pristine C54-TiSi2(001), MoCl5 adsorbed on a full inhibitor layer of bis(dimethylamino)dimethylsilane (bound by SiMe2(NMe2)2 → SiC4H12N* + C2H6N*; 1.3 per nm²), less one molecule per cell,, lateral cell area: 1.57 nm² by r²SCAN+rVV10 (remark: not checked against measurements; the slab has a lower form) → ΔE_ads for the molecularly adsorbed state (negative = stable) -7.82 eV
OH-terminated wz-CoO(0001), 5.7 bridge-bonded OH per nm², a model for cobalt's native oxide, reaction O-[C6H11]* + MoO2Cl2 → O-MoOCl2(O[C6H11])* at a full inhibitor layer of 3-hexyne (bound by hexyne + H* → C6H11*; 2.8 per nm²), less one molecule per cell,, 1.40 nm² periodic slab, gas held at 10 Pa by transition-state theory on r²SCAN+rVV10 (remark: not checked against measurements; an unconfirmed saddle; its electronic state is in doubt; other bonds change too; the product can fall back, so it assumes a further step that takes 1 s; with estimated vibrations) → log₁₀ of the net reaction rate per surface site (s⁻¹) at 250 °C, side reactions ignored -5.8, log₁₀ of the net reaction rate per surface site (s⁻¹) at 400 °C, side reactions ignored -2.3, log₁₀ of the net reaction rate per surface site (s⁻¹) at 550 °C, side reactions ignored -2.3